compound & system & functional & remark & vertical position of S above the clean surface's outermost atoms [Å] & minimum S–Co interatomic distance [Å] & minimum S–Si interatomic distance [Å] & Bader charge on S [e] \\
\hline
atomic sulfur occupying a subsurface interstice of cobalt/silicon-terminated CoSi$_{2}$(110) & 1.2 S atoms/nm², most stable site up to 2.15 Å deep & rev-vdW-DF2 & metastable, as a structure with a displaced host atom lies over 1 eV lower & -1.69 & 2.15 & 2.17 & -0.97 \\